Computed values

compound & space group & functional & remark & alloy formation enthalpy from the Cc parent compounds CdBe$_2$S$_3$ and CdBe$_2$Se$_3$ [meV per atom] \\
\hline
monoclinic CdBe$_2$SeS$_2$ & Cc & PBEsol+D3 & doubtful: it includes the strain energy of another functional's geometry & 12.40 \\